First-principles data

Q: What does r²SCAN+D3(BJ) give for a sheet of PtPdTe3Se (space group P3m1) (1 layer) (remark: doubtful)?
A: The work function is 5.3 eV.

Task: estimate the DFT (PBEsol) result for the rhombohedral Ir-Pd-Ni compound Ir2PdNi(11-20) surface (space group R-3m) (t_film = 4.0 Å).
Answer: work function 4.9 eV

Task: estimate the v2-sregTM result for the (11-20) surface of PtAu3 (space group R-3m) (8.5 Å film).
Answer: work function 5.0 eV

Q: What does DFT-LDA give for the (001) surface of TiPd4 (space group I4/m) (5.8 Å film)?
A: The work function is 4.6 eV.

Q: What does HSE12 give for the orthorhombic Mn-Fe-Co compound Mn3Fe2Co(010) surface (space group Cmm2) (t_film = 3.9 Å) (remark: doubtful)?
A: The work function is 4.4 eV.

Q: What does DFT (PBEsol) give for the hexagonal Y-Cu-Al compound Y3CuAl5(10-10) surface (space group P-62m) (t_film = 6.0 Å)?
A: The work function is 3.4 eV.

Q: What does HSEsol give for the (110) surface of Ni5CuAl4 (space group P4/mmm) (4.1 Å film)?
A: The work function is 4.7 eV.

Task: estimate the MS-PBEl result for the V_Se^{0} defect (site 5 of 6) in a sheet of TiSnSSe3 (36-atom simulation cell) (remark: doubtful).
Answer: work function 5.4 eV

Task: estimate the r²SCAN+SOC result for the (110) surface of MgLaZnIn (space group F-43m) (5.1 Å film).
Answer: work function 3.3 eV

Q: What does r2SCAN meta-GGA give for the hexagonal Au-Cu compound AuCu5(10-10) surface (space group P-62m) (t_film = 3.9 Å) (remark: doubtful)?
A: The work function is 4.6 eV.

Task: estimate the HSE12s result for a (110)-oriented slab of Mg-Ag-Zn compound Mg4Ag5Zn (thickness ≈ 9 Å, Cd substituted for the outermost Mg).
Answer: work function 4.4 eV

Task: estimate the r²SCAN+D3(BJ)-ATM result for the Ta_W defect (next to 6 Se) in a sheet of W2Mo3S2Se8 (16.7% Ta doping).
Answer: work function 5.6 eV

Task: estimate the DFT-LDA result for a (110)-oriented surface of monoclinic strontium silver oxide (SrAgO2) (space group C2/m) (t_film = 20.0 Å).
Answer: work function 5.7 eV

Task: estimate the r2SCAN meta-GGA result for the tetragonal Sc-Pd-Al compound Sc5Pd4Al(110) surface (space group P4/mmm) (t_film = 9.3 Å).
Answer: work function 3.6 eV

Q: What does DFT (PBEsol) give for the tetragonal Nb5SiAs2(100) surface (space group I4/mcm) (t_film = 10.0 Å)?
A: The work function is 4.2 eV.

Task: estimate the v2-sregTM result for the (10-10) surface of Sc3PtGa2Al3 (space group P-62m) (5.8 Å film).
Answer: work function 3.7 eV

Q: What does r2SCAN meta-GGA give for the (100) surface of SrMgAgSn2 (space group I-4m2) (13.8 Å film)?
A: The work function is 3.6 eV.

Task: estimate the DFT-LDA result for a (0001)-oriented slab of Pt-In compound Pt2In3 (thickness ≈ 11 Å, Ga substituted for the outermost In) (remark: doubtful).
Answer: work function 5.0 eV

Q: What does HSE06 hybrid DFT give for the tetragonal Ru-Pt compound RuPt5(110) surface (space group P4/mmm) (t_film = 7.7 Å)?
A: The work function is 5.6 eV.

Q: What does TM give for the rhombohedral Ba-Pt compound Ba2Pt(11-20) surface (space group R-3m) (t_film = 6.8 Å)?
A: The work function is 2.4 eV.

Task: estimate the r2SCAN meta-GGA result for the orthorhombic Sc-Ni-Ga compound ScNiGa2(010) surface (space group Cmcm) (t_film = 4.7 Å).
Answer: work function 3.7 eV

Q: What does r2SCAN meta-GGA give for a (101)-oriented slab of hafnium titanium silicide (HfTiSi) (thickness t ≈ 10 Å (ordered-cell indices), Ta substitution at the outermost Ti sites)?
A: The work function is 3.5 eV.

Q: What does r2SCAN meta-GGA give for the hexagonal Mg-Y-Rh-Pd compound Mg3Y3RhPd2(10-10) surface (space group P-62m) (t_film = 6.3 Å)?
A: The work function is 3.2 eV.

Q: What does DFT (PBEsol) give for the orthorhombic Ta-Pt compound Ta5Pt(010) surface (space group Cmmm) (t_film = 6.7 Å)?
A: The work function is 4.7 eV.